DFT results

* second transition state in the aqueous oxidation of the Si-Ge bond of SiH(GeH3)(SiH3)-GeH3 (a cluster model of SiGe) by HO2⁻, 3 further explicit waters, etchant at 1 mol/L, multistep oxidation; at this point: Ge-O forms, Si-Ge breaks and O-O breaks: B3LYP-D4/C-PCM r(Si–Ge_leaving) 2.584 Å, absolute value of the imaginary frequency 322 1/cm
* the third intermediate in the aqueous cleavage of the Si-Ge bond of SiH2F-GeH3 (a cluster model of SiGe) by F⁻, 3 further explicit waters, etchant at 1 mol/L, associative path; at this point: with the bond broken and a new group on the center: B3LYP-D4/C-PCM r(Si–Ge_leaving) 4.482 Å, Si-O bond length (entering group) 1.948 Å, angle between the newly formed bond and the leaving-group bond 42 degrees
* second transition state in the aqueous oxidation of the Si-Ge bond of SiH2F-GeH3 (a cluster model of SiGe) by H2O2, 3 further explicit waters, etchant at 1 mol/L, multistep oxidation; at this point: Ge-O forms, Si-Ge breaks, O-O breaks and 2 H transfers: B3LYP-D4/C-PCM r(Si–Ge_leaving) 2.537 Å, absolute value of the imaginary frequency 415 1/cm
* the first intermediate in the aqueous cleavage of the Si-Ge bond of Si(GeH3)(OH)2-GeH3 (a cluster model of SiGe) by HF with HCl, 3 further explicit waters, etchant at 1 mol/L, its parts already together, associative path; at this point: adduct: B3LYP-D4/C-PCM r(Si–Ge_leaving) 2.522 Å, Si-F bond length (entering group) 1.759 Å, angle between the newly formed bond and the leaving-group bond 180 degrees
* the first intermediate in the aqueous cleavage of the Si-Ge bond of SiH2(GeH3)-GeH3 (a cluster model of SiGe) by HF with acetic acid, 3 further explicit waters, etchant at 1 mol/L, its parts already together, associative path; at this point: adduct: B3LYP-D4/C-PCM r(Si–Ge_leaving) 2.539 Å, Si-F bond length (entering group) 1.866 Å, angle between the newly formed bond and the leaving-group bond 177 degrees
* the first intermediate in the aqueous cleavage of the Si-Ge bond of SiH(GeH3)F-GeH3 (a cluster model of SiGe) by HF2⁻, 3 further explicit waters, etchant at 1 mol/L, associative path; at this point: adduct: B3LYP-D4/C-PCM r(Si–Ge_leaving) 2.401 Å
* first intermediate in the aqueous cleavage of the Si-Ge bond of Si(GeH3)(OH)2-GeH3 (a cluster model of SiGe) by HO2⁻ (keeping its O-O bond), 3 further explicit waters, etchant at 1 mol/L, associative path; at this point: adduct: B3LYP-D4/C-PCM r(Si–Ge_leaving) 2.515 Å
* first TS of the aqueous Si(GeH$_{3}$)$_{3}$-GeH$_{3}$ + HF reaction (Si-Ge bond breaking, cluster model of SiGe), 3 further explicit waters, etchant at 1 mol/L, associative path; at this point: Si-F forms and 2 H transfers: B3LYP-D4/C-PCM r(Si–Ge_leaving) 2.599 Å, absolute value of the imaginary frequency 62 1/cm, silicon–fluorine separation along the forming bond 1.797 Å, attack angle relative to the bond to the leaving group 179 degrees
* intermediate state in Si-Ge bond cleavage by OH⁻(aq) in SiGe represented by the cluster Si(SiH$_{3}$)$_{2}$(OH)-GeH$_{3}$, 3 further explicit waters, etchant at 1 mol/L, direct path with no adduct; at this point: with the bond broken and a new group on the center: B3LYP-D4/C-PCM r(Si–Ge_leaving) 4.226 Å
* first transition state for cleavage of the Si–Ge bond in the SiGe cluster model SiH(OH)$_{2}$-GeH$_{3}$ by OH⁻ in aqueous solution, 3 further explicit waters, etchant at 1 mol/L, associative path; at this point: Si-O forms: B3LYP-D4/C-PCM r(Si–Ge_leaving) 2.392 Å, absolute value of the imaginary frequency 185 1/cm, silicon–oxygen separation along the forming bond 2.363 Å, attack angle relative to the bond to the leaving group 80 degrees
* transition state 2 of the SiH(GeH$_{3}$)F-GeH$_{3}$ + OH⁻ reaction in aqueous solution (Si–Ge scission, cluster model of SiGe), 3 further explicit waters, etchant at 1 mol/L, associative path; at this point: Si-Ge breaks: B3LYP-D4/C-PCM r(Si–Ge_leaving) 3.019 Å, absolute value of the imaginary frequency 57 1/cm
* first transition state for Si-Ge bond cleavage by F⁻ in the SiGe cluster model Si(GeH$_{3}$)$_{3}$-GeH$_{3}$ in water, 3 further explicit waters, etchant at 1 mol/L, associative path; at this point: Si-F forms: B3LYP-D4/C-PCM r(Si–Ge_leaving) 2.391 Å, absolute value of the imaginary frequency 83 1/cm, silicon–fluorine separation along the forming bond 2.131 Å, attack angle relative to the bond to the leaving group 82 degrees
* TS2 (Si–Ge hydrolysis by H2O, SiGe model cluster SiH$_{2}$(OH)-Ge(GeH$_{3}$)$_{3}$, aqueous phase), 3 further explicit waters, in pure water, direct path with no adduct; at this point: H transfer: B3LYP-D4/C-PCM r(Si–Ge_leaving) 4.758 Å, absolute value of the imaginary frequency 1437 1/cm
* third intermediate in the aqueous cleavage of the Si-Ge bond of Si(OSiH3)(GeH3)2-GeH3 (a cluster model of SiGe under its native oxide) by HF2⁻, 3 further explicit waters, etchant at 1 mol/L, associative path; at this point: with the bond broken and a new group on the center: B3LYP-D4/C-PCM r(Si–Ge_leaving) 5.162 Å
* first transition state in the aqueous cleavage of the Si-Ge bond of Si(OSiH3)2(GeH3)-GeH3 (a cluster model of SiGe under its native oxide) by water, 3 further explicit waters, in pure water, direct path with no adduct; at this point: Si-O forms, Si-Ge breaks and H transfer: B3LYP-D4/C-PCM r(Si–Ge_leaving) 3.557 Å, absolute value of the imaginary frequency 279 1/cm, silicon–oxygen separation along the forming bond 1.717 Å, attack angle relative to the bond to the leaving group 176 degrees
* intermediate in the aqueous cleavage of the Si-Ge bond of SiH-Ge at a corner of a ten-atom cage cut from silicon and capped with H, as on a (111) face, with Si elsewhere (a cluster model of SiGe) by OH⁻, 3 further explicit waters, etchant at 1 mol/L, direct path with no adduct; at this point: with the bond broken and a new group on the center: B3LYP-D4/C-PCM r(Si–Ge_leaving) 3.133 Å, Si-O bond length (entering group) 1.715 Å, angle between the newly formed bond and the leaving-group bond 177 degrees
* transition state 2 of the SiH$_{2}$F-GeH$_{3}$ + OH⁻ reaction in aqueous solution (Si–Ge scission, cluster model of SiGe), 3 further explicit waters, etchant at 1 mol/L, associative path; at this point: Si-Ge breaks: B3LYP-D4/C-PCM r(Si–Ge_leaving) 3.151 Å, absolute value of the imaginary frequency 68 1/cm
* the second transition state in the aqueous oxidation of the Si-Ge bond of Si(GeH3)(OH)2-GeH3 (a cluster model of SiGe) by H2O2 with F⁻, 3 further explicit waters, etchant at 1 mol/L, its parts already together, multistep oxidation; at this point: Si-Ge breaks: B3LYP-D4/C-PCM (remark: the vibrations don't confirm a saddle) r(Si–Ge_leaving) 3.298 Å
* the third transition state in the aqueous cleavage of the Si-Ge bond of SiH(GeH3)F-GeH3 (a cluster model of SiGe) by water, 3 further explicit waters, in pure water, associative path; at this point: H transfer: B3LYP-D4/C-PCM r(Si–Ge_leaving) 4.506 Å, absolute value of the imaginary frequency 703 1/cm
* first transition state in the aqueous oxidation of the Si-Ge bond of Si(GeH3)3-GeH3 (a cluster model of SiGe) by H2O2, 3 further explicit waters, etchant at 1 mol/L, multistep oxidation; at this point: Si-O forms and 2 H transfers: B3LYP-D4/C-PCM r(Si–Ge_leaving) 2.396 Å, absolute value of the imaginary frequency 425 1/cm, silicon–oxygen separation along the forming bond 2.029 Å, attack angle relative to the bond to the leaving group 90 degrees
* third transition state in the aqueous cleavage of the Si-Ge bond of SiH(OH)2-GeH3 (a cluster model of SiGe) by water, 3 further explicit waters, in pure water, associative path; at this point: H transfer: B3LYP-D4/C-PCM r(Si–Ge_leaving) 4.167 Å, absolute value of the imaginary frequency 517 1/cm
* INT2 structure on the aqueous-phase pathway for Si–Ge scission of Si(GeH$_{3}$)$_{2}$(OH)-GeH$_{3}$ (a molecular model of SiGe) by the OH⁻ anion, 3 further explicit waters, etchant at 1 mol/L, associative path; at this point: with the bond broken and a new group on the center: B3LYP-D4/C-PCM r(Si–Ge_leaving) 4.121 Å
* Si(GeH$_{3}$)(OH)$_{2}$-GeH$_{3}$ in water, prior to attack on the bond marked by the dash: B3LYP-D4/C-PCM r(Si–Ge_leaving) 2.399 Å
* 3rd TS for Si-Ge cleavage with OH⁻(aq) as the etching species and the SiH$_{2}$(GeH$_{3}$)-GeH$_{3}$ cluster standing in for SiGe, 3 further explicit waters, etchant at 1 mol/L, associative path; at this point: H transfer: B3LYP-D4/C-PCM r(Si–Ge_leaving) 4.142 Å, absolute value of the imaginary frequency 1321 1/cm
* second intermediate in the aqueous cleavage of the Si-Ge bond of Si(OSiH3)2(GeH3)-GeH3 (a cluster model of SiGe under its native oxide) by OH⁻, 3 further explicit waters, etchant at 1 mol/L, associative path; at this point: with the bond broken and a new group on the center: B3LYP-D4/C-PCM r(Si–Ge_leaving) 4.497 Å
* first transition state in the aqueous cleavage of the Si-Ge bond of Si(GeH3)(OH)2-GeH3 (a cluster model of SiGe) by two HF, 3 further explicit waters, etchant at 1 mol/L, its parts already together, associative path; at this point: Si-F forms: B3LYP-D4/C-PCM r(Si–Ge_leaving) 2.389 Å, absolute value of the imaginary frequency 81 1/cm, silicon–fluorine separation along the forming bond 2.261 Å, attack angle relative to the bond to the leaving group 81 degrees
* the second intermediate in the aqueous cleavage of the Si-Ge bond of Si(GeH3)F2-GeH3 (a cluster model of SiGe) by water, 3 further explicit waters, in pure water, associative path; at this point: with the bond broken and a new group on the center: B3LYP-D4/C-PCM r(Si–Ge_leaving) 4.384 Å, Si-O bond length (entering group) 1.617 Å, angle between the newly formed bond and the leaving-group bond 34 degrees
* first transition state for cleavage of the Si–Ge bond in the SiGe cluster model SiH(GeH$_{3}$)F-GeH$_{3}$ by OH⁻ in aqueous solution, 3 further explicit waters, etchant at 1 mol/L, associative path; at this point: Si-O forms and 2 H transfers: B3LYP-D4/C-PCM r(Si–Ge_leaving) 2.389 Å, absolute value of the imaginary frequency 740 1/cm, silicon–oxygen separation along the forming bond 2.490 Å, attack angle relative to the bond to the leaving group 81 degrees
* the first transition state in the aqueous cleavage of the Si-Ge bond of SiHF2-GeH3 (a cluster model of SiGe) by HF2⁻, 3 further explicit waters, etchant at 1 mol/L, associative path; at this point: Si-F forms: B3LYP-D4/C-PCM r(Si–Ge_leaving) 2.377 Å, absolute value of the imaginary frequency 84 1/cm, silicon–fluorine separation along the forming bond 2.370 Å, attack angle relative to the bond to the leaving group 79 degrees
* the first transition state in the aqueous cleavage of the Si-Ge bond of SiH(GeH3)(SiH3)-GeH3 (a cluster model of SiGe) by HF, 3 further explicit waters, etchant at 1 mol/L, associative path; at this point: Si-F forms and 2 H transfers: B3LYP-D4/C-PCM r(Si–Ge_leaving) 2.539 Å, absolute value of the imaginary frequency 386 1/cm, silicon–fluorine separation along the forming bond 1.926 Å, attack angle relative to the bond to the leaving group 176 degrees